{"compound": "Co3TeO6", "space_group": "C2/c, No. 15", "method": "r²SCAN+U", "net moment [μB per atom]": 0.00}
{"compound": "CuIBr3", "space_group": "P-1, No. 2", "method": "r²SCAN+rVV10", "volume [Å³ per atom]": 32.2}
{"compound": "SrAg2SnSe2S2", "space_group": "C2, No. 5", "method": "r²SCAN+rVV10", "bulk over shear modulus": 2.89, "longitudinal sound speed [km/s]": 3.44, "transverse sound speed [km/s]": 1.67, "mean sound speed [km/s]": 1.88, "Debye temperature [K]": 192, "minimum lattice thermal conductivity [W/(m K)]": 0.44}
{"compound": "C13H15CuN3O5", "space_group": "Pc, No. 7", "method": "r²SCAN+rVV10", "electron mass (at 3° from [101]) [m_e]": 25}
{"compound": "BiZr2Se6", "space_group": "C2/m", "method": "r²SCAN+rVV10", "energy of formation [eV per atom]": -1.08}
{"compound": "BaBAsS4", "space_group": "Pnma, No. 62", "method": "r²SCAN+rVV10", "elastic constant (C11) [GPa]": 41.6, "elastic constant (C12) [GPa]": 11.2, "elastic constant (C13) [GPa]": 16.6, "elastic constant (C22) [GPa]": 136, "elastic constant (C23) [GPa]": 14.9, "elastic constant (C33) [GPa]": 53.4}
{"compound": "Tl3AgPu2Se6", "space_group": "C2/m, No. 12", "method": "r²SCAN+rVV10", "energy of formation [eV per atom]": -0.98}
{"compound": "MnV4O12", "space_group": "P1, No. 1", "method": "hybrid DFT (HSE06)", "sizes of the largest moments within atomic spheres (Mn) [μB]": 2.54}
{"compound": "PbNi3(P2O7)2", "space_group": "P21/c", "method": "r²SCAN+U", "sizes of spin moments (with spin-orbit coupling, Ni) [μB]": 1.74}
{"compound": "Nb2Se", "space_group": "C2/m, No. 12", "method": "hybrid DFT (HSE06)", "calculated band gap [eV]": 0.00}
{"compound": "ScHf2Ir9", "space_group": "P4/mmm, No. 123", "method": "DFT (r2SCAN)", "plasma frequency [eV]": 5.33, "rms Fermi velocity [×10⁵ m/s]": 4.25, "resistivity times mean free path [×10⁻¹⁶ Ω m²]": 8.38, "lowest plasma frequency [eV]": 4.88, "highest plasma frequency [eV]": 5.54, "resistivity times mean free path along best axis [×10⁻¹⁶ Ω m²]": 7.70}
{"compound": "Ca2Pd2Ga", "space_group": "Immm, No. 71", "method": "DFT (r2SCAN)", "resistivity times mean free path along worst axis [×10⁻¹⁶ Ω m²]": 34.4}
{"compound": "NbNi4Al5", "space_group": "P4/mmm, No. 123", "method": "DFT (r2SCAN)", "energy of formation [eV per atom]": -0.62}
{"compound": "Ba6IrAg2Au", "space_group": "P2_1/c, No. 14", "method": "DFT (r2SCAN)", "field gradient Vzz (Ag) [×10²¹ V/m²]": 2.81, "field gradient's asymmetry (Ag)": 0.99}
{"compound": "Li2YUF8", "space_group": "I-4, No. 82", "method": "r²SCAN+U", "mean Bader basin volume (Li) [Å³]": 3.1, "mean Bader basin volume (Y) [Å³]": 11.7, "mean Bader basin volume (U) [Å³]": 18.4, "mean Bader basin volume (F) [Å³]": 14.7}
{"compound": "MgPuBr4", "space_group": "P2/m, No. 10", "method": "r²SCAN+rVV10", "net moment [μB per atom]": 1.00}
{"compound": "C9H13N3OSSn", "space_group": "P2_1, No. 4", "method": "r²SCAN+rVV10 shifted to the HSE06 gap", "onset of direct absorption at 1 per μm [eV]": 3.07, "calculated onset above band gap [eV]": 0.04, "onset of direct absorption at 10 per μm [eV]": 3.18, "direct absorption at 589 nm [per μm]": 0.00, "efficiency of an ideal solar cell 0.5 μm thick by direct absorption [%]": 3.1}
{"compound": "Tl3V5O14", "space_group": "P31m, No. 157", "method": "DFT (r2SCAN)", "electrons per atom (filled shells, Tl 6s)": 1.9, "band centre from the valence band top (filled shells, Tl 6s) [eV]": -2.15, "electrons per atom (filled shells, Tl 6p)": 0.4, "band centre from the valence band top (filled shells, Tl 6p) [eV]": -2.92, "electrons per atom (filled shells, V 3d)": 2.9, "band centre from the valence band top (filled shells, V 3d) [eV]": -3.56}
{"compound": "Hf4Ir3Pd", "space_group": "Pm", "method": "DFT (r2SCAN)", "absorption of a small sphere in water (400 to 700 nm) [μm²/μm³]": 11, "absorption of a small sphere in water (700 to 1350 nm) [μm²/μm³]": 6.0}
{"compound": "ZnCoF5", "space_group": "C2/c, No. 15", "method": "r²SCAN+U", "net moment [μB per atom]": 0.00}
{"compound": "Sr2Cu2CoAlO7", "space_group": "Ima2, No. 46", "method": "r²SCAN+U shifted to the HSE06 gap", "refractive index at long wavelengths": 2.11, "electronic permittivity": 4.46, "refractive index at 589 nm": 2.24, "birefringence at long wavelengths": 0.192, "birefringence at 589 nm": 0.292, "Abbe number": 9.9}
{"compound": "ScCmO4", "space_group": "P4/mmm, No. 123", "method": "DFT (r2SCAN)", "states at the Fermi level [per eV per atom]": 0.31}
{"compound": "NaPuW2O8", "space_group": "I-4, No. 82", "method": "hybrid DFT (HSE06)", "calculated least direct gap [eV]": 3.13}
{"compound": "Na3PuBr6", "space_group": "R3, No. 146", "method": "hybrid DFT (HSE06)", "calculated band gap [eV]": 3.48}
{"compound": "MgHf3Zr4N8", "space_group": "R-3m, No. 166", "method": "DFT (r2SCAN)", "resistivity times mean free path along worst axis [×10⁻¹⁶ Ω m²]": 13.1}
{"compound": "Ti2CuIn", "space_group": "P4/mmm, No. 123", "method": "DFT (r2SCAN)", "electrons per atom (filled shells, Ti 3d)": 2.9, "band centre from the Fermi level (filled shells, Ti 3d) [eV]": -1.47, "electrons per atom (filled shells, Cu 3d)": 9.6, "band centre from the Fermi level (filled shells, Cu 3d) [eV]": -3.30, "electrons per atom (filled shells, In 5s)": 1.1, "band centre from the Fermi level (filled shells, In 5s) [eV]": -6.32}
{"compound": "CuH2P2O7", "space_group": "C2/c, No. 15", "method": "r²SCAN+rVV10 shifted to the HSE06 gap", "onset of direct absorption at 1 per μm [eV]": 4.56, "calculated onset above band gap [eV]": 0.02, "onset of direct absorption at 10 per μm [eV]": 4.61, "direct absorption at 589 nm [per μm]": 0.00, "efficiency of an ideal solar cell 0.5 μm thick by direct absorption [%]": 0.0}
{"compound": "Y4AgAl12", "space_group": "Im-3m", "method": "DFT (r2SCAN)", "nearest neighbours (Ag–Al) [Å]": 2.62, "nearest neighbours (Al–Al) [Å]": 2.76, "nearest neighbours (Y–Al) [Å]": 3.07}
{"compound": "Cs2RbLaCl6", "space_group": "C2/m, No. 12", "method": "hybrid DFT (HSE06)", "calculated band gap [eV]": 6.49}
{"compound": "NdCrS3", "space_group": "Pnma", "method": "hybrid DFT (HSE06)", "remark": "4f levels left out", "calculated band gap [eV]": 1.01}
{"compound": "Ca2Mg7", "space_group": "R-3m, No. 166", "method": "DFT (r2SCAN)", "states at the Fermi level [per eV per atom]": 0.52}
{"compound": "CdReO4Cl", "space_group": "C2/m, No. 12", "method": "r²SCAN shifted to the HSE06 gap", "refractive index at 589 nm (along b)": 1.84, "refractive index at 589 nm (at 4° from a)": 1.86, "refractive index at 589 nm (nearly perpendicular to the ab plane)": 1.87}